Computed values

DFT-PBEsol gives a (110)-oriented BiGa₂Ge surface (I4̄2d, #122) (film thickness 8.5 Å) a surface energy of 0.50 J/m2. r2SCAN+rVV10 gives an atomically thin sheet of NiO₂ (P6₃mc, #186) (layer count 2) a mean electron effective mass of 0.87 m_e. r2SCAN+rVV10 gives the (100) surface of BaY2O2 (I4/mmm) (7.9 Å film) a surface energy of 0.87 J/m2. rSCAN predicts that Mg2HfZrRh2Ga2 (P-4m2) (remark: doubtful: the k-mesh, or the interpolation on it, may be too coarse) has a reflectance at 589 nm of 42.84 %, a refractive index at 589 nm of 2.970 and an extinction coefficient at 589 nm of 2.241. hybrid DFT (HSE06) gives a (010)-oriented AlGa₄In surface (C2/m, #12) (film thickness 9.6 Å) a work function of 4.29 eV. r2SCAN+rVV10 gives K2FeGeTe4 (I-42m) a largest spin moment on one atom of 3.501 μB. optB88-vdW gives Li substituting for Ir in NbIr (P4/mmm) (1 in 16) a density of states within about 0.4 eV of the Fermi level of 0.789 states/eV per atom. BEEF-vdW predicts that the (110) surface of Ga3PAs2 (Cmc21) (11.6 Å film) (remark: doubtful: it includes the strain energy of another functional's geometry) has a surface energy of 0.58 J/m2. DFT (LDA) predicts that the point defect In_Zn in HgMg₂Te₄Zn (P4̄m2, #115) (1 in every 4 substituted) (remark: doubtful: it includes the strain energy of another functional's geometry) has a substitution energy of 0.59 eV. revTPSS gives the neutral point defect Mo_Ta in MoN₃Ta₂ (P6̄m2, #187) (24-atom simulation cell) a density of states within about 0.4 eV of the Fermi level of 0.369 states/eV per atom. AM05 gives Nb substituting for Mo (site 1 of 3) in WMo7 (R-3m) (1 in 28) (remark: doubtful: it includes the strain energy of another functional's geometry) a substitution energy of -0.39 eV. DFT-PBEsol predicts that Cu₂MgZn₄ (R3̄m, #166) (remark: without LO-TO splitting) has a highest zone-center phonon frequency of 312 cm-1.